Simulation summary

| Compound | Space group | Case | Theory | Remark | Result |
|---|---|---|---|---|---|
| Bi₃SbTe₆ | R3̄m | interstitial P, chemically ordered alloy, growth conditions giving the lowest formation energy, Δμ(P) = 0 eV with respect to elemental P | r2SCAN+rVV10 with HSE06 band edges | a lower state may be missing; not checked against measurements | defect formation energy E^f for a mid-gap Fermi level 2.08 eV |
| indium aluminum phosphide InAl₃P₄ | P4̄3m | substitutional Li impurity at the In site, ordered alloy, elemental reference states for all atomic chemical potentials | HSE06 | not checked against measurements | defect formation energy E^f for a mid-gap Fermi level 1.27 eV; ground-state defect charge for EF − EV = Eg/2 -2 e; defect formation energy of the 0 charge state for EF at the valence band edge 2.35 eV; defect formation energy of the -1 charge state for EF at the valence band edge 2.79 eV; defect formation energy of the -2 charge state for EF at the valence band edge 3.67 eV |
| zirconium silicate | I4₁/amd | substitutional B impurity at the Si site, using elemental reference phases for the atomic chemical potentials | rev-vdW-DF2 with HSE06 band edges | not checked against measurements | defect formation energy E^f for a mid-gap Fermi level 1.93 eV; ground-state defect charge for EF − EV = Eg/2 -1 e |
| Al8SbAs7 | F-43m | I on As's site, an ordered alloy, on the 4b site with 4 Al neighbours at a mean 2.48 Å, with the pure elements as reservoirs | HSE06 | not checked against measurements | defect formation energy E^f for a mid-gap Fermi level 1.93 eV; ground-state defect charge for EF − EV = Eg/2 2 e; defect formation energy of the +2 charge state for EF at the valence band edge 0.27 eV; defect formation energy of the +1 charge state for EF at the valence band edge 1.59 eV; defect formation energy of the 0 charge state for EF at the valence band edge 3.05 eV |
| 1T-hafnium disulfide | P3̄m1 | interstitial Ni, using elemental reference phases for the atomic chemical potentials | HSE06 | a lower state may be missing; a hybrid suits this metal reservoir poorly; not checked against measurements | defect formation energy E^f for a mid-gap Fermi level -0.79 eV; ground-state defect charge for EF − EV = Eg/2 2 e; defect formation energy of the +2 charge state for EF at the valence band edge -2.66 eV; defect formation energy of the +1 charge state for EF at the valence band edge -1.39 eV; defect formation energy of the 0 charge state for EF at the valence band edge -0.04 eV |
| arsenic triselenide | C2/m | interstitial Pd, using elemental reference phases for the atomic chemical potentials | HSE06 | a lower state may be missing; a hybrid suits this metal reservoir poorly; not checked against measurements | defect formation energy E^f for a mid-gap Fermi level -0.10 eV; ground-state defect charge for EF − EV = Eg/2 0.00 e; defect formation energy of the +2 charge state for EF at the valence band edge -0.47 eV; defect formation energy of the 0 charge state for EF at the valence band edge -0.10 eV |
| indium aluminum phosphide InAlP₂ | P4̄m2 | substitutional F impurity at the P site, using elemental reference phases for the atomic chemical potentials | r2SCAN with HSE06 band edges | not checked against measurements | defect formation energy E^f for a mid-gap Fermi level -1.99 eV; ground-state defect charge for EF − EV = Eg/2 0.00 e |
| BiSbTe₃ | P2/m | substitutional C impurity at the Sb site, ordered alloy, elemental reference states for all atomic chemical potentials | HSE06 | an unsure finite-size correction; not checked against measurements | defect formation energy E^f for a mid-gap Fermi level 4.45 eV; ground-state defect charge for EF − EV = Eg/2 0.00 e; defect formation energy of the +1 charge state for EF at the valence band edge 4.14 eV; defect formation energy of the 0 charge state for EF at the valence band edge 4.45 eV; defect formation energy of the -1 charge state for EF at the valence band edge 4.97 eV |
| Zn4SeS3 | P-43m | Y on Zn's site, an ordered alloy, with the pure elements as reservoirs | r2SCAN with HSE06 band edges | not checked against measurements | defect formation energy E^f for a mid-gap Fermi level -1.91 eV; ground-state defect charge for EF − EV = Eg/2 1 e |
| cubic lanthanum oxide | Ia3̄ | interstitial Na, using elemental reference phases for the atomic chemical potentials | rev-vdW-DF2 with HSE06 band edges | a lower state may be missing; not checked against measurements | defect formation energy E^f for a mid-gap Fermi level 0.16 eV; ground-state defect charge for EF − EV = Eg/2 1 e |
| gallium aluminum arsenide Ga₇AlAs₈ | F4̄3m | substitutional Rh impurity at the Al site, ordered alloy, elemental reference states for all atomic chemical potentials | rev-vdW-DF2 with HSE06 band edges | a lower state may be missing; not checked against measurements | defect formation energy E^f for a mid-gap Fermi level 2.12 eV; ground-state defect charge for EF − EV = Eg/2 0.00 e |
| antimonselite (antimony selenide) | - | substitutional B impurity at the Se site, 4c Wyckoff site, 5 Sb neighbors at an average of 3.00 Å, chemical potentials referenced to the elemental phases (Δμi = 0) | rev-vdW-DF2 with HSE06 band edges | not checked against measurements | defect formation energy E^f for a mid-gap Fermi level 1.92 eV; ground-state defect charge for EF − EV = Eg/2 3 e |